CoCl3, point defect Cl_Co (q = 0) in a sheet, 32-site supercell by DFT (r2SCAN) → electron affinity 6.5 eV
MgCrGaS4 in Imma, #74, point defect As_S (next to 1 Cr, 2 Ga and 1 Mg), 1-in-16 replacement by DFT-PBEsol (remark: doubtful) → net spin moment of the cell 11 μB